DFT results

Compound; Symmetry; System; Functional; DOS near E_F (about ±0.2 eV) [states/eV per atom]
tetragonal Hf4Se(100) surface; I-42d; film 12.4 angstroms in thickness; PBEsol; 0.775
orthorhombic YNiGa(010) surface; Pnma; film 8.5 angstroms in thickness; PBEsol; 0.708
Y2IrSi; Amm2; (010) surface, 10.3 Å film; HSE06; 0.551
trigonal MgYNi2Si2; P-3m1; -; BLYP; 0.517